DFT results

Formula  Case  Theory  Remark  Result
surface reaction AlH<sub>3</sub>I_ads → AlH<sub>3</sub>_ads + I_ads on single-crystal Cu(111)  -  harmonic transition-state theory on rev-vdW-DF2  this method missed its lab check on barriers  log10 of the reverse rate coefficient in s⁻¹ per surface site at 300 °C, for unit coverages of the reacting species 10.6
the reaction SiI2* → SiI* + I* on Si-terminated TiSi(210) (axes b < c < a)  -  harmonic transition-state theory on rev-vdW-DF2  this method missed its lab check on barriers  log10 of the reverse rate coefficient in s⁻¹ per surface site at 300 °C, for unit coverages of the reacting species 12.4; log10 of the probability of reaction per surface impingement from the gas at 300 °C 0.0
reaction Mo((CH3)3CN)2Cl2* + AlH3* → Mo((CH3)3CN)2Cl* + AlH3Cl* on Mo(110)  -  harmonic transition-state theory on r²SCAN+rVV10//rev-vdW-DF2  the same calculation in rev-vdW-DF2 missed its lab check on barriers; a bond is so stretched that an adsorbate may be little more than its pieces; a lower path, on which other bonds change too, may exist; a lower minimum than the products' lies just after the saddle; the barrier may be far too high, as the path may not begin at the reactant's lowest pose  log10 of the reverse rate coefficient in s⁻¹ per surface site at 300 °C, for unit coverages of the reacting species 7.5
dissociation step cyclo[CH(SiCl<sub>3</sub>)CHCHCHCH]_ads → Cp_ads + SiCl<sub>3</sub>_ads on a tetragonal MoSi<sub>2</sub>(112) slab terminated by Si  -  harmonic transition-state theory on rev-vdW-DF2  this method missed its lab check on barriers; the surface itself rearranges; the saddle is mainly another motion than the bond's breaking  log10 of the reverse rate coefficient in s⁻¹ per surface site at 300 °C, for unit coverages of the reacting species -1.7
splitting of surface-bound HCl into adsorbed chlorine and hydrogen atoms on Rh(211)  -  harmonic transition-state theory on rev-vdW-DF2  this method missed its lab check on barriers; no saddle, as the path falls straight to the products; a reactant or product has no intact minimum  log10 of the reverse rate coefficient in s⁻¹ per surface site at 300 °C, for unit coverages of the reacting species -1.5
reaction Ru(PhEt)(chd)* → Ru(chd)* + PhEt* on Ru(10-15)  PhEt: ethylbenzene, chd: 1,3-cyclohexadiene  harmonic transition-state theory on rev-vdW-DF2  this method missed its lab check on barriers; the barrier may be too low, as DFT didn't follow the whole path  log10 of the reverse rate coefficient in s⁻¹ per surface site at 300 °C, for unit coverages of the reacting species 5.9; log10 of the probability of reaction per surface impingement from the gas at 300 °C 0.0
reaction Al(EtCp)I* → Al(EtCp)* + I* on Al/Ni-terminated NiAl(110)  -  harmonic transition-state theory on rev-vdW-DF2  this method missed its lab check on barriers; no saddle was found on the path  log10 of the reverse rate coefficient in s⁻¹ per surface site at 300 °C, for unit coverages of the reacting species 8.7
reaction Al(CH3CH(CH2)CH3)2(CH3)* → Al(CH3CH(CH2)CH3)(CH3)* + CH3CH(CH2)CH3* on Al-terminated Al3Ta(110)  -  harmonic transition-state theory on RPBE//rev-vdW-DF2  the saddle has no imaginary mode on a rigid slab; the path may not begin at the reactant's pose  log10 of the reverse rate coefficient in s⁻¹ per surface site at 300 °C, for unit coverages of the reacting species 8.2; log10 of the probability of reaction per surface impingement from the gas at 300 °C -10.3